Calculated properties

With HSE06 on r²SCAN geometries, we obtain for an In atom (bonded to 6 O at 2.14 to 2.34 Å) in low-density a-InGaZnO4 (ρ = 5.53 g/cm³) (defect-free, melt-quenched sample 1) (remark: such values missed their lab check, which had only other elements; a learned potential made the glass) a ¹¹⁵In NMR quadrupolar coupling parameter C_Q of -163 MHz.